First-principles data

rev-vdW-DF2 predicts that C diffusion into the Al-terminated Al3Ta(110) surface (1.4 C nm⁻², initial state: lowest-energy site ≤ 2.15 Å deep, final state: lowest-energy site 2.15–5 Å deep) (remark: not checked against measurements; a whole plane shifted sideways, so it may depend on the slab's size; a lower route may have been missed) has an effective barrier for the overall process, ZPE not included of 2.49 eV, a zero-point energy correction to the barrier of -0.03 eV and a ν_0(300 °C) of 9.6e+12 s⁻¹. RPBE at r2SCAN's lattice gives a H interstitial adjacent to a vacant As site in CuAu-I ordered InGaAs2 (P-4m2) (model alloy with In and Ga in alternate (001) planes (real material mostly random), defect charge +2, C_2v local symmetry) (remark: the structure may be metastable in r2SCAN) an average H–In bond length (2 bonds of the defect H, 64-site supercell, single k-point) of 2.007 angstrom. PBEsol on HSE06 geometries gives a H interstitial adjacent to a Ti dopant on a Hf site in o-hafnium oxide (Pca2_1) (charge 0, spin 1/2, about C1 symmetry, nucleus: H with 1 O at 0.97 Å, 1 Ti at 2.30 Å and 1 Hf at 2.43 Å, part of the defect, 2.3 Å from the atom with the most spin) (remark: the electron may be partly the host's own) an isotropic hyperfine constant a of the ¹H nucleus of 3.94 MHz, a ¹H anisotropic hyperfine constant b (A∥ = a + 2b) of 6.64 MHz and a N↑ − N↓ in the atom's Voronoi cell of 0.013 electrons. r2SCAN with HSE06 band edges gives a Pd dopant on an In site in InAlP2 (P-4m2) (best-case growth conditions for incorporation, μ_Pd = -0.79 eV and μ_In = -0.4 eV with the elemental standard states as zero) (remark: an unsure finite-size correction; not checked against measurements) a formation energy at the VBM for charge state -3 of 7.23 eV. B2GP-PLYP-D3(BJ)//ωB97X-D3(BJ) gives the gas-phase dissociative ionization e⁻ + CoCp(CO)(NCMe) → Co(CO)(NCMe) + Cp⁺ + 2 e⁻ (NCMe: acetonitrile) (remark: not checked against measurements; a ground state's spin is unsure; spin-contaminated) a thermodynamic threshold (T = 0 K) of 11.11 eV. r2SCAN+rVV10//rev-vdW-DF2 predicts that the reaction (CH3)3CNH2* → CH3C(CH2)(CH3)NH2* + H* on Rh(111) precovered with 7.9 CO per nm² (1.01 nm² cell) (remark: the same calculation in rev-vdW-DF2 missed its lab check on clean surfaces' barriers; the slab's lower magnetic state isn't used) has an activation energy (E_a) relative to the adsorbed reactant state of 0.68 eV and a transition-state energy relative to that on the clean surface, both referenced to the gas phase of -0.43 eV. rev-vdW-DF2 gives subsurface P migration toward the (110) surface of Mo (phosphorus at 1.8 atoms/nm², resurfacing from the most favorable site at most 2.15 Å deep to the most favorable surface site) (remark: not checked against measurements; metastable, as a structure with a displaced host atom lies over 1 eV lower; the saddle leads to a state with a displaced host atom; not the effective barrier, as the route passes a lower minimum that would trap the atom) a saddle-point energy relative to the initial site, ZPE not included of 0.00 eV. ωB97M-V/SMD//B3LYP-D4 with 12 explicit outer waters gives [Ce(NO2)(H2O)7]2+ in water (capped square antiprismatic, doublet, ligand bound by 2 O; ligand, in any protonation state: nitrite) a total outer-water charge (IAO) of 0.51 e.